With optB88-vdW//rev-vdW-DF2, we obtain for the reaction CH2CH(CH2)O* → CH2CHCH2* + O* on Rh(100) (remark: not checked against measurements) a Δ_rE for separately adsorbed species of -0.59 eV. Calculations on the O-transfer step from adsorbed CH2CH(CH2)O to the Ir(100) surface, CH2CH(CH2)O* → CH2CHCH2* + O* with r2SCAN+rVV10//rev-vdW-DF2 (remark: not checked against measurements) yield a Δ_rE for separately adsorbed species of -0.22 eV. With RPBE//rev-vdW-DF2, we obtain for the reaction Sc(cyclo[CCHCHCHCH])CpCl* → ScCpCl* + cyclo[CCHCHCHCH]* on Sc/Si-terminated ScSi(010) (axes c < a < b) (remark: this method puts whole depositions too far uphill) a Δ_rE for separately adsorbed species of 0.63 eV. Calculations on the reaction Hf(CH3O)(MeCp)2(CH3)* → Hf(MeCp)2(CH3)* + CH3O* on Hf/N-terminated HfN(100) with optB88-vdW//rev-vdW-DF2 (remark: this method puts whole depositions too far uphill) yield a Δ_rE for separately adsorbed species of 0.26 eV. Calculations on the reaction Ti(CH3)Cp2* → Ti(CH3)(Cp)* + (Cp)* on Si/Ti-terminated C54-TiSi2(131) (axes a < b < c) with r2SCAN+rVV10//rev-vdW-DF2 (remark: this method puts whole depositions too far uphill; an adsorbate's ring lies on the surface, and has nearly left its metal) yield a Δ_rE for separately adsorbed species of -1.54 eV. With rev-vdW-DF2, we obtain for *AlFI → *AlI + *F on NiAl(100) (Al-terminated) (remark: this method puts whole depositions too far uphill) a Δ_rE for separately adsorbed species of -0.42 eV. With HSE06-D3(BJ)//r2SCAN+rVV10, we obtain for the reaction O-H* + O-HfCl3* → (O)2HfCl2* + HCl (later ligand exchange; following O-H* + HfCl4 → O-HfCl3* + HCl; the grafted Hf is bonded to one O and one OH of the surface) on amorphous HfO2 with 6.7 OH per nm² (1.19 nm² cell) (remark: not checked against measurements; one patch of a glass that a learned potential made) an overall reaction energy to separated products, best site found of 1.00 eV. Calculations on the reaction Al(N(CH3)2)(EtCp)* → Al(N(CH3)2)* + (EtCp)* on Al-terminated Ni2Al3(10-11) with rev-vdW-DF2 (remark: this method puts whole depositions too far uphill) yield a Δ_rE for separately adsorbed species of -0.30 eV.